DFT results

DFT-PBEsol gives CaCu5-type lanthanum pentanickel [P6/mmm, hexagonal] a lattice parameter along the a axis of 4.921 angstrom, a lattice parameter c of 3.923 angstrom, a volumetric mass density of 8.725 g/cc, an average nearest-neighbour interatomic distance of 2.492 angstrom and an average distance d_avg from Ni to the 6 nearest atoms of 2.430 angstrom. In the lab, LaNi5 (P6/mmm) shows a = 5.013, c = 3.976 Å (CaCu5 type) and a density of 8.3 g/cm³ (298 K, as-cast).